{"compound": "HfZrO4", "space_group": "Pc", "system": "interstitial O next to interstitial O, polar orthorhombic phase, Hf and Zr in alternate (001) planes, charge 0, at a 3-fold site of O, C1 symmetry, atom: one of the defect's two O, with 1 O, 2 Zr and 1 Hf as neighbours", "method": "r²SCAN", "remark": "the structure may be metastable in r2SCAN", "single-atom (Einstein) wavenumber (stiffest axis, with all other atoms held) [cm-1]": 698, "single-atom (Einstein) wavenumber (middle axis, with all other atoms held) [cm-1]": 550, "single-atom (Einstein) wavenumber (softest axis, with all other atoms held) [cm-1]": 271}
{"compound": "Au", "space_group": "Fm-3m", "system": "B trapped at a vacancy, B–Au coordination number 5, vacancy formation term included, B chemical potential of α-rhombohedral boron", "method": "r2SCAN+rVV10 on rescaled r2SCAN geometries", "remark": "not checked against measurements", "solution energy (without zero-point energy) [eV]": 2.30}
{"compound": "wurtzite AlN", "system": "pair made of Ca incorporated on the Al sublattice and interstitial H, charge +1, spin 1/2, about C1 symmetry, nucleus: H with 1 N at 1.03 Å, part of the defect, 4.69 Å from the atom with the most spin", "method": "HSE", "isotropic ¹H hyperfine coupling a [MHz]": 0.68, "axial ¹H hyperfine coupling b (A∥ = a + 2b) [MHz]": 0.92, "net spin on the atom (in its Voronoi cell) [electrons]": 0.000}
{"compound": "amorphous InGaZnO4 (cooled at 3 K/ps)", "system": "O atom (bonded to 2 In and 1 Zn; 3.56 Å from the defect) at an O vacancy with one H 3.7 Å away (charge -1; as H on metal; the missing O was bonded to 1 In, 1 Ga and 2 Zn; the metals nearest to the vacant site are Ga at 1.2 Å, Ga at 1.7 Å, Ga at 2.8 Å, Zn at 3.0 Å and In at 3.3 Å)", "method": "HSE06 on r2SCAN geometries", "remark": "such values missed their lab check; a learned potential made the glass; it may ionize in a larger cell; metals trap two of the electrons, and in HSE06 such forms are almost never as stable as charge +1", "quadrupole coupling C_Q of ¹⁷O [MHz]": 4.77}
{"compound": "non-crystalline GeSe", "system": "reaction Ge-Se + HF → Ge-F + H-Se of one molecule with one Ge-Se bond, single typical bond, r = 2.4 Å, nearest neighbors 2 Se + 2 Ge for the attacked Ge and 2 Ge for the leaving Se, θ(Ge–Se–Ge) = 96°", "method": "PBE0-D3(BJ) on r2SCAN+rVV10 geometries", "remark": "barely checked against measurements; a learned potential made the glass; probably about 0.2 eV too low, to judge by coupled cluster on molecules; the attacked bond doesn't fully break", "transition-state energy (relative to the free gas and the empty glass) [eV]": 1.31, "activation barrier (from the molecule's lowest state beside the bond) [eV]": 1.61}
{"compound": "reaction of HF with Ga(OH)2(H2O)–AsH2 (model compound for GaAs) that cleaves the Ga–As linkage in aqueous solution", "system": "with 6 extra explicit water molecules and 1 M etchant, route where the new group first attaches to the metal", "method": "PBE0-D3(BJ)/SMD//B3LYP-D4", "remark": "this method missed its lab check; in ωB97M-V/SMD it lies below a neighboring minimum, so is no barrier from that side; includes the metal's uptake of water; the metal may hold too few waters", "Gibbs energy of the third transition state relative to the separated reactants (Ga-As breaks, 25 °C) [kJ/mol]": 6.9}
{"compound": "HI* → H* + I* on CH2CHCH2-precovered Ru(0001) (2.9 CH2CHCH2/nm²)", "system": "simulation cell of 1.02 nm² in the surface plane", "method": "rev-vdW-DF2", "remark": "this method missed its lab check on clean surfaces' barriers; the clean surface's value is doubtful", "energy of the transition state less that on the clean surface, both relative to the gas [eV]": 0.18}
{"compound": "α-AlF3(01-12) + 1 AlF3", "system": "ligand transfer F* + Al(NMe2)3 → NMe2* + AlF(NMe2)2, which hands NMe2 to the added Al atom (originally bonded to 5 F), lateral cell area of 1.92 nm²", "method": "r2SCAN+rVV10", "remark": "this method missed its lab check on barriers; a lower path may exist; no saddle was found; the barrier may be largely the molecule's release from another site; the product has a lower form", "activation barrier (from the adsorbed state) [eV]": 3.01}
{"compound": "Si-Si scission by HF2⁻(aq) (Si model cluster: SiH2(SiH3)-SiH3)", "system": "no explicit water beyond the model, etchant concentration 1 mol·L⁻¹, associative mechanism", "method": "LC-ωPBE-D3(BJ)/SMD//B3LYP-D4", "remark": "this method missed its lab check; the change with temperature is unreliable; with so few waters the barrier may be far off", "log10 of the Eyring rate per bond in s⁻¹ (80 °C, 1 mol/L of etchant)": -2.1}
{"compound": "clean InP(110) slab", "system": "etch step SF6(g) → 2 F (each on 1 In) + SF4 (near the surface, with no covalent bond to it) (SF6 breaking its S-F bond), lateral cell area of 1.47 nm²", "method": "r2SCAN+rVV10", "zero-point correction to the activation barrier (from the adsorbed state) [eV]": -0.14, "zero-point correction to the transition-state energy (relative to the separated reactants) [eV]": -0.13, "zero-point correction to the adsorption energy before reaction [eV]": 0.01}
{"compound": "perovskite SrZrO3 with 1 Zr replaced by Si in a supercell of 8 formula units", "system": "sp. gr. R-3, zero applied stress", "method": "r2SCAN+rVV10", "remark": "not checked against measurements", "calculated band gap [eV]": 4.07}
{"compound": "bixbyite In2O3", "space_group": "Ia-3", "system": "Au on In's site, on the In site with 6 O neighbours at a mean 2.19 Å, net spin 1 μB at charge +1 and 0 μB at charge 0, in a metastable form at charge +1", "method": "HISS", "remark": "one charge is never the lowest (negative U)", "mass-weighted displacement ΔQ between the charge states (+1/0) [amu^½ Å]": 3.01, "largest displacement of an atom between the charge states (+1/0) [Å]": 0.29}
{"compound": "intermediate in the aqueous cleavage of the Si-O bond of Si(CH3)(OH)2-OSi(OH)3 (a cluster model of a low-k organosilicate) by HF with H3PO4", "system": "3 further explicit waters, etchant at 1 mol/L, its parts already together, associative path; at this point: adduct", "method": "ωB97M-V/SMD//B3LYP-D4", "Si-O Wiberg bond order (bond to the leaving group)": 0.48, "intrinsic atomic orbital charge on the central Si [e]": 1.83, "intrinsic atomic orbital charge on the leaving O [e]": -1.01, "Si-F Wiberg bond order (new bond)": 0.47}
{"compound": "beta-Si3N4", "system": "pair made of Al incorporated on the Si sublattice and a N vacancy, at the N site with 3 Si neighbors (average distance 1.74 Å), spin moment 1 μB in the -1 charge state and 0 μB in the -2 charge state", "method": "r²SCAN", "remark": "the pair isn't bound at some charges; such energies were too low in their lab check", "vertical emission energy if radiative (electron capture at charge -1) [eV]": 0.74, "vertical photoionization energy (electron release from charge -2) [eV]": 2.49, "vertical emission energy if radiative (hole capture at charge -2) [eV]": 2.50, "vertical photoionization energy (hole release from charge -1) [eV]": 4.25}
{"compound": "hydroxylated α-Al2O3(0001), with 15.3 bridging OH per nm²", "system": "B atom (bonded to 3 O of the surface) of the adsorbed product of the step O-H* + (O)2BCl* → (O)3B* + HCl (earlier: BCl3 binds at O-H and loses Cl as HCl, then the grafted group loses Cl as HCl to another O-H), coverage 0.73 per nm²", "method": "r2SCAN ΔSCF on r2SCAN+rVV10 geometries", "remark": "not checked against measurements; the product may have lower forms", "core-level B 1s binding-energy shift (relative to B bonded to 3 Cl in gaseous BCl3) [eV]": -3.74, "initial-state part of the B 1s shift (relative to B bonded to 3 Cl in gaseous BCl3) [eV]": -3.42, "final-state (screening) part of the B 1s shift (relative to B bonded to 3 Cl in gaseous BCl3) [eV]": -0.32}
{"compound": "ZrO2 (polar orthorhombic, No. 29) doped with Zn and W on 6.25% and 6.25% of the cation sites respectively", "system": "no applied stress, one SQS realization with cell contents Zr28Zn2W2O64", "method": "r²SCAN", "remark": "not checked against measurements", "mean optical permittivity": 5.12}
{"compound": "protonolysis reaction Rh(CH2CHCH2)3(g) + CH3SH(g) → Rh(CH2CHCH2)2(CH3S)(g) + CH3CHCH2(g)", "method": "ωB97M-V//ωB97X-D3(BJ)", "Eckart tunneling factor at the highest transition state (100 °C)": 2.8, "Eckart tunneling factor at the highest transition state (200 °C)": 1.9, "Eckart tunneling factor at the highest transition state (300 °C)": 1.6, "Eckart tunneling factor at the highest transition state (400 °C)": 1.4}
{"compound": "monoclinic ZrO2", "space_group": "P21/c", "system": "Ta migration by the interstitial mechanism, path: the lowest for long-range travel along one line, charge +2", "method": "r²SCAN", "remark": "a rival form or path lies close; not checked against measurements", "migration volume (positive if pressure raises the barrier) [Å³]": -0.1}
{"compound": "rhombohedral LaAlO3", "space_group": "R-3c", "system": "Hf on Al's site, with the pure elements as reservoirs", "method": "rev-vdW-DF2 with HSE06 band edges", "remark": "not checked against measurements", "formation energy with Fermi level in mid gap [eV]": -0.29, "most stable charge with Fermi level in mid gap [e]": 1}
{"compound": "BN", "space_group": "F-43m", "system": "pair made of C incorporated on the B sublattice and Mg incorporated on the B sublattice, energetically preferred configuration in each charge state", "method": "HSE", "remark": "not checked against measurements", "change in formation energy at a hydrostatic volume change of -1.5% (charge 0) [meV]": 324, "change in formation energy at a hydrostatic volume change of +1.5% (charge 0) [meV]": -318, "change in formation energy at -2% biaxial strain in the (001) plane in the most favourable orientation (charge 0) [meV]": 628, "change in formation energy at +2% biaxial strain in the (001) plane in the most favourable orientation (charge 0) [meV]": -729, "change in formation energy at -1% strain under uniaxial stress along [110] in the most favourable orientation (charge 0) [meV]": 151, "change in formation energy at +1% strain under uniaxial stress along [110] in the most favourable orientation (charge 0) [meV]": -203}
{"compound": "substitutional Pd on the Hf site in amorphous Hf41Si11N48", "system": "arithmetic mean over sites", "method": "RPBE on r2SCAN geometries", "remark": "not checked against measurements; a learned potential made the glass; other atoms move most in some hops; some hops don't start from their lowest state; sites were chosen for an easy hop of the host's atom", "barrier to hop into a neighbouring Hf vacancy [eV]": 0.98}
{"compound": "bixbyite Y2O3", "system": "Zr incorporated on the Y sublattice, 6-coordinate Y site, mean Y–O bond length 2.28 Å, spin-only moments 1 μB (charge 0) and 0 μB (charge -1), charge 0 in a higher-lying local minimum", "method": "HSE", "remark": "such values missed their lab check", "relaxation energy (charge 0, from the geometry of charge -1) [eV]": 1.16, "Huang Rhys factor (charge 0, from the geometry of charge -1)": 33, "effective phonon energy (charge 0, along the 0/-1 configuration coordinate) [meV]": 30, "relaxation energy (charge -1, from the geometry of charge 0) [eV]": 0.96, "Huang Rhys factor (charge -1, from the geometry of charge 0)": 30, "effective phonon energy (charge -1, along the 0/-1 configuration coordinate) [meV]": 26}
{"compound": "C", "space_group": "Fd-3m", "system": "Ag on C's site, charge +1, spin 1, about C3v symmetry, nucleus: C with 4 C at 1.53 to 1.56 Å, 2.55 Å from the atom with the most spin, mean of 3 alike", "method": "PBEsol on HSE06 geometries", "isotropic ¹³C hyperfine coupling a [MHz]": 4.92, "axial ¹³C hyperfine coupling b (A∥ = a + 2b) [MHz]": -0.51, "net spin on the atom (in its Voronoi cell) [electrons]": 0.015}
{"compound": "Si0.5Ge0.5(100)-(2×1):H with one H per dimer atom", "system": "F atom (in F3S; bonded to S; F-S 1.59 Å) of reacted SF4 (split into F3S (on Ge) and F (on Si)), surface coverage 0.82 nm⁻²", "method": "PBEsol ΔSCF on r2SCAN+rVV10 geometries", "remark": "not checked against measurements; one random arrangement of the alloy; other products may be lower; less sure, as electrons probably drifted into a level that the hole pulls down", "core-level F 1s binding-energy shift (relative to F bonded to S in gaseous SF4, a mean over 4 such atoms) [eV]": -2.91}